Mg substituting for one Ir atom at a depth of 0.3 Å in Al/Ir-terminated IrAl(110) was studied in BEEF-vdW on rescaled rev-vdW-DF2 geometries (remark: the same calculation in rev-vdW-DF2 missed its lab check on pure metals), where its ΔE_sub (Mg from Mg(s), Ir to Ir(s)) equals 0.39 eV and its energy change on moving the impurity to this site from an equivalent site 4.4 Å below the surface equals -1.56 eV.
Within r2SCAN+rVV10 on rescaled rev-vdW-DF2 geometries, F in place of one Si atom 2.3 Å below the Mo/Si-terminated tetragonal MoSi2(110) surface (remark: the same calculation in rev-vdW-DF2 missed its lab check on pure metals) is found to have an incorporation energy of F in place of Si (F supplied by gaseous HF minus ½ H2, displaced atom going to crystalline Si) of 3.46 eV and an energy change on moving the impurity to this site from an equivalent site 4.5 Å below the surface of 0.00 eV.
Within r2SCAN+rVV10 on rescaled rev-vdW-DF2 geometries, B in place of one Cu atom 3.6 Å below the Cu(100) surface (remark: the same calculation in rev-vdW-DF2 missed its lab check on pure metals) is found to have a reaction energy of B-for-Cu substitution by BH3 gas, with 3/2 H2(g) and solid Cu as by-products of 0.81 eV and an energy change on moving the impurity to this site from an equivalent site 5.4 Å below the surface of 0.03 eV.
Cu substituting for one Si atom at a depth of 2.5 Å in Ni/Si-terminated NiSi(111) (axes chosen so that b < a < c) was studied in r2SCAN+rVV10 on rescaled rev-vdW-DF2 geometries (remark: the same calculation in rev-vdW-DF2 missed its lab check on pure metals; run without spin, though it may be magnetic), where its ΔE_sub (Cu from Cu(s), Si to Si(s)) equals 1.42 eV and its energy change on moving the impurity to this site from an equivalent site 4.9 Å below the surface equals 0.14 eV.
Within r2SCAN+rVV10 on rescaled rev-vdW-DF2 geometries, one Mo-for-Si substitution 4.4 Å deep in C54-type TiSi2(111) with Si termination (crystal axes a, b, c in order of increasing length) (remark: the same calculation in rev-vdW-DF2 missed its lab check on pure metals; the clean surface is partly reconstructed) is found to have a ΔE_sub (Mo from Mo(s), Si to Si(s)) of 1.67 eV.
Within BEEF-vdW on rescaled rev-vdW-DF2 geometries, In in place of one Ta atom 1.3 Å below the Al-terminated Al3Ta(110) surface (In relaxes off the site) (remark: the same calculation in rev-vdW-DF2 missed its lab check on pure metals) is found to have a reaction energy of In-for-Ta substitution by InH3 gas, with 3/2 H2(g) and solid Ta as by-products of -0.42 eV and an energy change on moving the impurity to this site from an equivalent site 4.0 Å below the surface of -1.12 eV.
Within RPBE on rescaled rev-vdW-DF2 geometries, Pt(111) with one Pt atom 4.6 Å below the surface replaced by S (remark: the same calculation in rev-vdW-DF2 missed its lab check on pure metals) is found to have an E_sub (S from H2S(g) − H2(g), Pt to Pt(s)) of 1.28 eV.
Within r2SCAN+rVV10 on rescaled rev-vdW-DF2 geometries, Cu_Mo in the outermost atomic layer of Mo(100) (remark: the same calculation in rev-vdW-DF2 missed its lab check on pure metals; run without spin, though it may be magnetic) is found to have a ΔE_sub (Cu from Cu(s), Mo to Mo(s)) of -0.47 eV and an energy change on moving the impurity to this site from an equivalent site 4.6 Å below the surface of -1.87 eV.
W(110) with one W atom 4.4 Å below the surface replaced by Hf was studied in BEEF-vdW on rescaled rev-vdW-DF2 geometries (remark: the same calculation in rev-vdW-DF2 missed its lab check on pure metals), where its ΔE_sub (Hf from Hf(s), W to W(s)) equals -0.25 eV.
Within rev-vdW-DF2, a single Ni_Al defect 1.1 Å beneath the Al-terminated Al3Ti(110) surface (remark: this method missed its lab check on pure metals) is found to have a substitution energy relative to bulk Al and ferromagnetic bulk Ni of 0.62 eV and an energy change on moving the impurity to this site from an equivalent site 4.0 Å below the surface of -0.31 eV.
Ru in place of one N atom 2.1 Å below the TiN(100) surface (Ru relaxes off the site) was studied in r2SCAN+rVV10 on rescaled rev-vdW-DF2 geometries (remark: the same calculation in rev-vdW-DF2 missed its lab check on pure metals), where its substitution energy (Ru taken from solid Ru, N returned to gaseous NH3 minus 3/2 H2) equals 7.12 eV and its energy change on moving the impurity to this site from an equivalent site 4.3 Å below the surface equals -0.61 eV.
a single P-for-Si substitution 2.6 Å under the mixed Si–Ti termination of Ti5Si3(0001) was studied in r2SCAN+rVV10 on rescaled rev-vdW-DF2 geometries (remark: the same calculation in rev-vdW-DF2 missed its lab check on pure metals; the slab may have a lower magnetic state), where its reaction energy of P-for-Si substitution by PH3 gas, with 3/2 H2(g) and solid Si as by-products equals -1.20 eV and its energy change on moving the impurity to this site from an equivalent site 5.1 Å below the surface equals 0.02 eV.
Within BEEF-vdW on rescaled rev-vdW-DF2 geometries, substitutional Ge at the Ir site 0.8 Å below the Si-terminated IrSi(011) surface (lattice constants ordered b < a < c, germanium displaced from the site upon relaxation) (remark: the same calculation in rev-vdW-DF2 missed its lab check on pure metals; metastable, as the impurity lies lower away from the site) is found to have a ΔE_sub (Ge from Ge(s), Ir to Ir(s)) of 0.92 eV.
Within PBEsol on r2SCAN geometries, W-site Sn in amorphous W2C (unweighted average over sites) (remark: not checked against measurements; a learned potential made the glass) is found to have a site-substitution energy against elemental bulk Sn and W of 1.97 eV.
Al_Nb in the outermost atomic layer of Nb(110) was studied in BEEF-vdW on rescaled rev-vdW-DF2 geometries (remark: the same calculation in rev-vdW-DF2 missed its lab check on pure metals), where its ΔE_sub (Al from Al(s), Nb to Nb(s)) equals -0.94 eV and its energy change on moving the impurity to this site from an equivalent site 4.6 Å below the surface equals -0.24 eV.
oxygen replacing one aluminum atom in the outermost layer of the (111) surface of Al3Sc terminated by aluminum and scandium (O does not stay on-site when relaxed) was studied in RPBE on rescaled rev-vdW-DF2 geometries (remark: the same calculation in rev-vdW-DF2 missed its lab check on pure metals; metastable, as a structure with a displaced host atom lies lower), where its E_sub (O from H2O(g) − H2(g), Al to Al(s)) equals -0.11 eV and its energy change on moving the impurity to this site from an equivalent site 4.9 Å below the surface equals -0.91 eV.
W in place of one Si atom 3.8 Å below the Co/Si-terminated CoSi2(110) surface was studied in r2SCAN+rVV10 on rescaled rev-vdW-DF2 geometries (remark: the same calculation in rev-vdW-DF2 missed its lab check on pure metals), where its ΔE_sub (W from W(s), Si to Si(s)) equals 1.16 eV.
Within BEEF-vdW on rescaled rev-vdW-DF2 geometries, Si substituting for one Co atom 4.0 Å beneath the (0001) surface of ferromagnetic Co (remark: the same calculation in rev-vdW-DF2 missed its lab check on pure metals) is found to have a Si-for-Co substitutional energy E_subst (reference states: pure solid Si, pure ferromagnetic solid Co) of -0.84 eV.
Within RPBE on rescaled rev-vdW-DF2 geometries, O substituting for one Ti atom at a depth of 3.1 Å in Si/Ti-terminated TiSi(210) (axes b < c < a, O relaxes off the site) (remark: the same calculation in rev-vdW-DF2 missed its lab check on pure metals) is found to have an E_sub (O from H2O(g) − H2(g), Ti to Ti(s)) of 2.87 eV and an energy change on moving the impurity to this site from an equivalent site 5.1 Å below the surface of -0.79 eV.
Within rev-vdW-DF2, Si_Co antisite 0.9 Å below the Co/Si-terminated CoSi(100) surface (Si does not stay on-site when relaxed) (remark: this method missed its lab check on pure metals; the clean slab may be magnetic) is found to have a Si-for-Co substitutional energy E_subst (reference states: pure solid Si, pure ferromagnetic solid Co) of 0.92 eV.
F in place of one Ru atom 2.2 Å below the Ru/Si-terminated CsCl-type RuSi(110) surface (F relaxes off the site) was studied in RPBE on rescaled rev-vdW-DF2 geometries (remark: the same calculation in rev-vdW-DF2 missed its lab check on pure metals; metastable, as the impurity lies over 1 eV lower away from the site), where its incorporation energy of F in place of Ru (F supplied by gaseous HF minus ½ H2, displaced atom going to crystalline Ru) equals 3.90 eV and its energy change on moving the impurity to this site from an equivalent site 4.2 Å below the surface equals -0.53 eV.
Within RPBE on r2SCAN geometries, Ta-site Sn in amorphous Ta75Si25 (unweighted average over sites) (remark: not checked against measurements; a learned potential made the glass) is found to have a site-substitution energy against elemental bulk Sn and Ta of 1.22 eV.
P in place of one Rh atom 3.7 Å below the Rh(100) surface was studied in BEEF-vdW on rescaled rev-vdW-DF2 geometries (remark: the same calculation in rev-vdW-DF2 missed its lab check on pure metals), where its reaction energy of P-for-Rh substitution by PH3 gas, with 3/2 H2(g) and solid Rh as by-products equals -0.21 eV.
Sn in place of one Ir atom 0.7 Å below the stepped Ir(211) surface was studied in BEEF-vdW on rescaled rev-vdW-DF2 geometries (remark: the same calculation in rev-vdW-DF2 missed its lab check on pure metals), where its energy to substitute tin for iridium, with solid α-tin and solid iridium as reservoirs equals -1.36 eV and its energy change on moving the impurity to this site from an equivalent site 4.6 Å below the surface equals -2.11 eV.
Within rev-vdW-DF2, a single As-for-Al substitution 4.2 Å under the mixed Al–Ni termination of NiAl(110) (remark: this method missed its lab check on pure metals) is found to have a reaction energy of As-for-Al substitution by AsH3 gas, with 3/2 H2(g) and solid Al as by-products of 0.88 eV.
Within rev-vdW-DF2, one magnesium atom substituting for silicon in the uppermost plane of the silicon-terminated (112) face of tetragonal WSi2 (remark: this method missed its lab check on pure metals) is found to have a ΔE_sub (Mg from Mg(s), Si to Si(s)) of -0.46 eV and an energy change on moving the impurity to this site from an equivalent site 4.4 Å below the surface of -1.88 eV.
substitutional Hf on the Ni site 0.7 Å below the Ni-terminated δ-Ni2Si(100) surface (axes chosen so that b < a < c) was studied in r2SCAN+rVV10 on rescaled rev-vdW-DF2 geometries (remark: the same calculation in rev-vdW-DF2 missed its lab check on pure metals; the clean slab may be magnetic), where its Hf-for-Ni substitutional energy E_subst (reference states: pure solid Hf, pure ferromagnetic solid Ni) equals 0.54 eV.
Within BEEF-vdW on rescaled rev-vdW-DF2 geometries, a single Ge_Si defect 1.9 Å beneath the Si-terminated NbSi2(10-12) surface (remark: the same calculation in rev-vdW-DF2 missed its lab check on pure metals) is found to have a ΔE_sub (Ge from Ge(s), Si to Si(s)) of 0.56 eV and an energy change on moving the impurity to this site from an equivalent site 4.1 Å below the surface of 0.07 eV.
Within rev-vdW-DF2, substitutional Cu at the Ru site 4.3 Å below the Al-terminated RuAl(100) surface (remark: this method missed its lab check on pure metals) is found to have a ΔE_sub (Cu from Cu(s), Ru to Ru(s)) of 0.18 eV.
Within RPBE on r2SCAN geometries, Ta-site Ag in amorphous Ta75Si25 (unweighted average over sites) (remark: not checked against measurements; a learned potential made the glass) is found to have a site-substitution energy against elemental bulk Ag and Ta of 1.25 eV.
a single Zn_Si defect 1.9 Å beneath the Si-terminated TaSi2(10-12) surface was studied in BEEF-vdW on rescaled rev-vdW-DF2 geometries (remark: the same calculation in rev-vdW-DF2 missed its lab check on pure metals), where its ΔE_sub (Zn from Zn(s), Si to Si(s)) equals 1.39 eV and its energy change on moving the impurity to this site from an equivalent site 4.2 Å below the surface equals 0.30 eV.
Hf in place of one Mo atom 0.6 Å below the Si-terminated Mo3Si(110) surface was studied in r2SCAN+rVV10 on rescaled rev-vdW-DF2 geometries (remark: the same calculation in rev-vdW-DF2 missed its lab check on pure metals), where its ΔE_sub (Hf from Hf(s), Mo to Mo(s)) equals -1.22 eV and its energy change on moving the impurity to this site from an equivalent site 4.1 Å below the surface equals -1.05 eV.